1. cubic TiCo2In [No. 225]: DFT-r2SCAN (remark: doubtful) volume 13.8 Å³/atom